Simulation summary

ZnO (zinc monoxide), Zn-site Rh (Rh_Zn), charge +2, spin 1/2, about Cs symmetry, nucleus: Zn with 4 O at 1.92 to 2.09 Å, 3.0 Å from the atom with the most spin, mean of 2 alike by PBEsol on HSE06 geometries => quadrupole coupling constant of ⁶⁷Zn 30.4 MHz, net spin within the atom's Voronoi cell 0.000 electrons